Q: What does r2SCAN ΔSCF on r2SCAN+rVV10 geometries give for a C atom (in C9H10O3Ru; bonded to 2 H and C, and to 3 Ru of the surface) of reacted tricarbonyl(2,3-dimethylbutadiene)ruthenium (split into C8H10O2Ru (on Ru) and CO (on Ru)) on bare Ru(0001) (coverage 0.99 per nm²) (remark: not checked against measurements; other products may be lower)?
A: The core-level C 1s binding-energy shift (relative to C bonded to 2 H, C and Ru in gaseous Ru(dmbd)(CO)3, after adding the adsorbate-free surface's work function) is -0.11 eV, the initial-state part of the C 1s shift (relative to C bonded to 2 H, C and Ru in gaseous Ru(dmbd)(CO)3, after adding the adsorbate-free surface's work function) is 2.32 eV and the final-state (screening) part of the C 1s shift (relative to C bonded to 2 H, C and Ru in gaseous Ru(dmbd)(CO)3, after adding the adsorbate-free surface's work function) is -2.43 eV.

Q: What does ωB97M-V/SMD//B3LYP-D4 give for the first intermediate in the aqueous cleavage of the Si-O bond of SiF3-OSi(OH)3 (a cluster model of SiO2) by HF2⁻ with NH4⁺ (3 further explicit waters, etchant at 1 mol/L, its parts already together, associative path; at this point: adduct)?
A: The Si-O Wiberg bond order (bond to the leaving group) is 0.68, the intrinsic atomic orbital charge on the central Si is 2.05 e and the intrinsic atomic orbital charge on the leaving O is -1.03 e.

Q: What does ωB97M-V//ωB97X-D3(BJ) give for the gas-phase dissociation ZnEt(OMe)⁻ → ZnEt + OCH3⁻ (remark: not checked against measurements; the ion is at best metastable)?
A: The dissociation energy at 0 K is 2.02 eV.

Q: What does r2SCAN+rVV10 give for the reaction BuCN → C5H8N* + H* (by C-H scission; BuCN = pentanenitrile) on Mo (110), bare (in-plane cell area 1.12 nm²)?
A: The Bader charge of the reacting Mo atom at the transition state is 0.27 e, the Bader charge of the reacting C atom at the transition state is -0.21 e and the Bader charge of the reacting H atom at the transition state is -0.23 e.

Task: estimate the r2SCAN result for the hop of a host Si atom into an adjacent Si vacancy in orthorhombic Rh2Si (Pnma, orthorhombic) (jump distance 3.46 Å, fractional displacement (-0.5, 0, -0.29)) (remark: not checked against measurements).
Answer: energy barrier 2.61 eV

Task: estimate the HSE06 result for substitutional N on an O site with added F near the amorphous Al2O3/amorphous InGaZnO4 interface (6.5 Å deep in a-InGaZnO4, measured from interface 1) (remark: one site in one model).
Answer: net spin moment (charge state +1) 1 μB and largest Hirshfeld spin of one atom, on N (charge state +1) 0.64 μB

Task: estimate the ωB97M-V//ωB97X-D3(BJ) result for the gas-phase dissociation AlH2(SMe)⁺ → AlH(SMe) + H⁺ (remark: not checked against measurements).
Answer: dissociation energy at 0 K 8.08 eV

Q: What does rev-vdW-DF2 give for the band of the antisymmetric Si-Cl stretch of Cl bonded to Si (one mode per cell) at the reacting site after the step SiH2Cl2(g) → SiHCl2* + H* (at the two atoms of one dimer (bare Ge and bare Ge)) on clean Si(001)-(2×1) surface (2.4 nm² per periodic cell) (remark: not checked against measurements; the product may have lower forms)?
A: The infrared intensity (per cell, field normal to the surface) is 0.7 km/mol.